First-principles data

[DFT (LDA)] hexagonal Al2SeS [P-6m2, hexagonal], (0001) biaxial strain, ε_∥ = +4.5%, ε_⊥ = 0 (remark: doubtful): electron band mass = 0.66 m₀
[WC] hexagonal SnZnS2 [P-6m2, hexagonal]: electron band mass = 0.86 m₀
[rev-vdW-DF2] orthorhombic NbW2ReTe8 [Pmm2, orthorhombic]: electron band mass = 2.07 m₀
[GFN1-xTB (tight binding)] orthorhombic HfTi3O8 [Cmmm, orthorhombic], +3% isotropic strain within the (100) plane: electron band mass = 1.61 m₀